Calculated properties

1. bare Ta(110) surface, ordered monolayer of the thiol C6HF5S (R-SH → RS* + ½ H2, R = pentafluorophenyl), packing density 3.72 molecules/nm², 2 per supercell: BEEF-vdW on rev-vdW-DF2 geometries (remark: not checked against measurements; a packing with broken molecules is lower, so the layer may not last) SAM formation energy per molecule vs the unfunctionalized surface and gas-phase precursor (negative if exothermic) -2.71 eV
2. bare Ir(111) surface, ordered monolayer of the alkyne C6H10 (R-C≡CH → RCC* + ½ H2, R = butyl), packing density 3.93 molecules/nm², 1 per supercell: rev-vdW-DF2 (remark: not checked against measurements; a thicker slab probably binds a little more strongly) SAM formation energy per molecule vs the unfunctionalized surface and gas-phase precursor (negative if exothermic) -1.94 eV, monolayer formation energy per unit area from the uncoated surface and the gas (negative if favourable) -7.6 eV/nm²